Calculated properties

Task: estimate the DFT-HSE06 result for low-density amorphous InGaZnO4 (5.53 g/cm³) with one O atom replaced by F (O site with Zn–O = 1.96 Å and In–O = 2.05, 2.07 Å before defect formation) (remark: a learned potential made the glass; not checked against measurements; one site in one model; the ion has left its site, so it's more like an interstitial near a neutral vacancy).
Answer: transition level ε(-1/+1) measured down from the CBM -0.16 eV

Q: What does LC-ωPBE-D3(BJ)/SMD//B3LYP-D4 give for the aqueous cleavage of the Zn-O bond of Zn(OH)(H2O)2-OZn(OH)(H2O)2 (a cluster model of an oxide of In, Ga, Zn or Sn, such as IGZO or ITO) by Cl⁻ (with 3 more explicit water molecules and 1 mol dm⁻³ etchant, entering group attaches to the metal first, not the most favourable route found) (remark: this method missed its lab check; rough, as a constrained structure stands in for a saddle; the metal has fewer neighbors than in many solids, so may react far more easily than its film; the metal may hold too few waters; ωB97M-V's barriers on metals are below measured ones; forms with a further bridge, which can be much lower, were left out)?
A: The Gibbs free energy barrier at 25 °C (largest rise from the reactants or any preceding minimum) is 56.0 kJ/mol.

Q: What does optB88-vdW//r2SCAN+rVV10 give for an inhibitor layer of acetic acid (bound by AcOH → C2H3O2* + ½ H2) on bare Ru(0001) (1.57 nm² cell) (remark: r2SCAN+rVV10 missed its lab check on layers' densities and losses)?
A: The stepwise reaction energy per added molecule for a coverage increase from 0 to 0.6 molecules/nm² is -1.44 eV, the stepwise reaction energy per added molecule for a coverage increase from 0.6 to 1.3 molecules/nm² is -1.51 eV, the stepwise reaction energy per added molecule for a coverage increase from 1.3 to 2.5 molecules/nm² is -1.59 eV, the stepwise reaction energy per added molecule for a coverage increase from 2.5 to 3.2 molecules/nm² is -1.54 eV, the stepwise reaction energy per added molecule for a coverage increase from 3.2 to 4.4 molecules/nm² is -1.63 eV and the stepwise reaction energy per added molecule for a coverage increase from 4.4 to 5.1 molecules/nm² is -1.63 eV.

Q: What does binary-encounter-Bethe (BEB) theory on Hartree-Fock orbitals with an ωB97M-V threshold give for gaseous As(OMe) (name: methoxoarsenic) (remark: not checked against measurements)?
A: The total EI cross section (10 eV) is 0.300 Å², the total EI cross section (12 eV) is 0.758 Å², the total EI cross section (15 eV) is 1.64 Å², the total EI cross section (20 eV) is 3.26 Å², the total EI cross section (30 eV) is 5.69 Å² and the total EI cross section (50 eV) is 7.61 Å².

Task: estimate the DFT-PBEsol result for As_P–V_P in zinc-blende indium phosphide (space group F-43m) (lowest-energy state along the hop path) (remark: a rival form or path lies close; the same calculation in r2SCAN missed its lab check).
Answer: relaxation volume for q = +1, EF at the VBM -5.4 Å^3 and charge-state +1 relaxation volume, Fermi level pinned to the conduction band edge 7.5 Å^3

Task: estimate the PBE0-D3(BJ) result for the gas-phase reaction WI3 → WI2 + I (remark: not checked against measurements).
Answer: molar reaction enthalpy at 298 K 293.1 kJ/mol and ΔS_rxn (298 K, 1 bar) 139 J/(mol K)

Q: What does r2SCAN+rVV10 give for 3-atom Ta cluster on α-SiO2(101) (cristobalite) with a surface F density of 4.9 nm⁻² (remark: this method missed its lab check; reactions weren't searched for, so a lower one may exist)?
A: The ΔE (surface-bond-breaking vs lowest-energy intact configuration) is -2.02 eV.

Q: What does DFT-r2SCAN give for interstitial H in amorphous In-Ga-Zn oxide (In:Ga:Zn = 2:1:2) (161-atom sample no. 3) (remark: a learned potential made the glass; not checked against measurements; the RPA puts such levels lower in energy; the trap may ionise in a larger cell)?
A: The Ec − E(+1/-1), lowest-energy site for each charge state is -0.98 eV.

Q: What does HSE06 on r2SCAN+rVV10 geometries give for Yb-substituted wurtzite AlN (16.7% cation-site substitution) (zero pressure, single Al40Yb8N48 SQS realization, uniform (no nucleation or domain walls) switching through the layered hexagonal structure) (remark: 4f levels left out)?
A: The computed band gap (at the transition state) is 3.5 eV.

Q: What does rev-vdW-DF2 give for the reaction CH2NH2* → CH2* + NH2* on Si-terminated NiSi2(111) (remark: not checked against measurements)?
A: The reaction energy at infinite separation of the adsorbed species is -0.26 eV.

Q: What does dielectric-dependent r2SCAN hybrid on r2SCAN geometries give for the perfect screw dislocation in AlP (space group F-43m) (Burgers vector 1/2⟨110⟩, line along ⟨110⟩, core structure: shuffle set, in the middle of a six-membered ring, dipole array with cores 19 Å apart) (remark: the same calculation in HSE06 missed its lab check)?
A: The HOMO position above bulk Ev, bulk bandgap 2.58 eV is 0.27 eV and the lowest unoccupied state above the bulk valence band maximum, for a bulk band gap of 2.58 eV is 2.47 eV.

Q: What does transition-state theory on RPBE//r2SCAN+rVV10 give for the reaction Al(CH3)2* → AlCH3* + CH3* (decomposition of an adsorbed fragment; the group's CH3 moves to a surface Si atom that is three or more bonds from its site, and its Al atom bonds to a surface Si atom that is two bonds from its site) at the two atoms of one dimer (Si-Al(CH3)2 and Si-CH3) on clean Si(001)-(2×1) apart from the reaction site (cell cross-section 2.36 nm² parallel to the surface) (remark: r2SCAN+rVV10 missed its lab check on barriers; a state with two lone dangling bonds may have a lower, spin-polarized form; the surface rearranged as it relaxed)?
A: The log₁₀ of the first-order rate constant for crossing the barrier from the start of the path, in s⁻¹, at 400 °C is 8.9, the log₁₀ of the first-order rate constant for crossing the barrier from the start of the path, in s⁻¹, at 600 °C is 9.8, the log₁₀ of the first-order rate constant for crossing the barrier from the start of the path, in s⁻¹, at 800 °C is 10.3 and the log₁₀ of the first-order rate constant for crossing the barrier from the start of the path, in s⁻¹, at 1000 °C is 10.6.

Task: estimate the r2SCAN-D4//ωB97X-D3(BJ) result for the gas-phase dissociative electron attachment e⁻ + Si2H5 → SiH3SiH⁻ + H (remark: not checked against measurements).
Answer: thermochemical threshold at 0 K 1.38 eV

Q: What does transition-state theory on optB88-vdW//r2SCAN+rVV10 give for the reaction Ru(chd)(CO)3 → Ru(chd)(CO)2* + CO* (Ru(chd)(CO)3 = tricarbonyl(1,3-cyclohexadiene)ruthenium) at a full inhibitor layer of butylphosphonic acid (bound by BuPO3H2 → PC4H10O3* + ½ H2; 5.6 per nm²), less one molecule per cell, on bare TiN(100) slab (at a gas pressure of 10 Pa, in a 1.78 nm² simulation cell) (remark: not checked against measurements; from a constrained structure, not a true saddle; with estimated vibrations)?
A: The log10 of the forward rate constant from the adsorbed state (s⁻¹) at 250 °C is -32.3.

Task: estimate the r2SCAN-D4//PBE0-D3(BJ) result for the gas-phase reaction Ir(acac)(chd) → Ir(chd) + acac (acac: acetylacetonato, chd: 1,3-cyclohexadiene) (remark: not checked against measurements).
Answer: bond dissociation enthalpy at 298 K 492.5 kJ/mol

Q: What does PBE0-D3(BJ) give for gaseous Nb(OiPr)5?
A: The dipole moment is 0.69 D, the orbital energy of the HOMO is -7.43 eV, the computed E_gap (HOMO-LUMO) is 6.61 eV, the E_ZPE is 1289.0 kJ/mol, the standard absolute molar entropy, 298 K is 805 J/(mol K) and the strongest infrared absorption peak, harmonic wavenumber is 1023 cm^-1.

Q: What does DFT-r2SCAN give for an O atom (bonded to 3 Ga; 3.01 Å from the defect) (the higher in coupling of 2 such) at an O vacancy holding two H (charge 0; as two H on metals; the missing O was bonded to 3 Ga; nearest metals Ga at 1.8 Å, Ga at 1.8 Å, Ga at 2.5 Å, Ga at 3.1 Å and Ga at 3.5 Å) in a-Ga2O3 (remark: such values missed their lab check; a learned potential made the glass)?
A: The ¹⁷O quadrupole coupling constant (C_Q) is 6.22 MHz and the ηQ is 0.56.

Task: estimate the r2SCAN ΔSCF on r2SCAN+rVV10 geometries result for a Cl atom (in Cl4W; bonded to W; one of 2 alike) of reacted WCl6 (split into Cl4W (on Al and Ru) and 2 × Cl (on Al and Ru)) on bare RuAl(110) (coverage 1.00 per nm²) (remark: not checked against measurements; other products may be lower).
Answer: Cl 2p3/2 XPS chemical shift referenced to Cl bonded to W in the free WCl6 molecule after addition of the adsorbate-free surface's work function -2.33 eV, Cl 2p3/2 CLS in the initial-state approximation, relative to Cl bonded to W in gas-phase WCl6, after addition of the adsorbate-free slab's work function -0.44 eV and electronic relaxation part of the work-function-corrected chlorine 2p3/2 XPS shift vs. Cl attached to W in WCl6 vapour (Φ of the adsorbate-free surface added) -1.89 eV

Q: What does DFT-r2SCAN give for the non-dissociated 60° dislocation in silicon carbide (space group F-43m) (Burgers vector 1/2⟨110⟩, line along ⟨110⟩, glide plane (111), core structure: Si core: glide set, with a 5/7 ring and its core atoms paired along the line; C core: glide set, with a 5/7 ring and a single period, dipole array with cores 15 Å apart) (remark: not checked against measurements)?
A: The E_core (rc = b, mean of C and Si cores) is 0.916 eV/Å, the E_core + Eel per unit length, mean of C and Si cores is 2.444 eV/Å, the prelogarithmic factor Kb²/4π is 1.076 eV/Å and the volume change per unit dislocation length, C/Si core average is 1.8 Å³/Å.

Q: What does HSE06 on r2SCAN geometries give for GaN (P63mc) with Sn on 2.78% of the Ga sites (1.2×10²¹ cm⁻³) (periodic array of neutral dopants, at the undoped r2SCAN lattice, no spin-orbit coupling) (remark: this method missed its lab check)?
A: The computed electron-induced band gap change in the pristine host (jellium model, equal carrier density) is -0.132 eV, the optical band gap widening (undoped host, same electron concentration, jellium background) is 1.437 eV, the optical effective mass of the undoped host with the same number of electrons added in a jellium background is 0.436 m_e and the unscreened plasma energy ħω_p of the undoped host at the same electron density in jellium is 1.96 eV.

Task: estimate the r2SCAN ΔSCF result for an O atom (of a hydroxyl; neighbours In at 2.13 Å (which has 6 O), In at 2.35 Å (6 O), In at 2.63 Å (6 O); H at 0.991 Å; 0.99 Å from the defect) at an O vacancy holding two H (charge +2; as one H on metal and a hydroxyl; the missing O was bonded to 3 In; nearest metals In at 1.8 Å, In at 2.5 Å, In at 2.7 Å, Zn at 3.3 Å and In at 3.5 Å) in In-Ga-Zn oxide (amorphous, 3:1:1 metal atomic ratio) (remark: a learned potential made the glass; without the cell's charged background, about 0.2 eV higher per unit of positive charge).
Answer: O 1s core-level shift (CLS) from the mean O binding energy in the pristine film 0.53 eV

Q: What does DFT (LDA) give for Al0.83Sc0.17N, layered hexagonal, buckling suppressed by constraint, La dopant on 4.17% of cation sites (zero external stress, random alloy modelled by one Al38Sc8La2N48 SQS) (remark: not checked against measurements)?
A: The a lattice parameter is 3.393 Å and the unit-cell dimension along the c axis is 4.235 Å.

Q: What does ωB97M-V/SMD//B3LYP-D4 give for the second activated complex formed when an aqueous HF2⁻ ion cleaves the silicon–oxygen bond of the SiO2 model compound Si(OH)3-OSi(OH)3 (6 further explicit waters, etchant at 1 mol/L, associative path; at this point: Si-O breaks and H transfer)?
A: The Si-O WBO (bond to leaving group) is 0.37, the IAO charge on the central Si atom is 1.92 e and the leaving-oxygen IAO charge is -0.92 e.

Q: What does r2SCAN on r2SCAN+rVV10 geometries give for the 180° domain wall on the (10-10) plane in wurtzite Al0.833Ga0.167N (zigzag inversion domain boundary (IDB*), single random configuration of 216 sites) (remark: not checked against measurements)?
A: The domain wall energy is 261 mJ/m² and the mean Eb for domain wall motion by one step, wall kept flat is 562 mJ/m².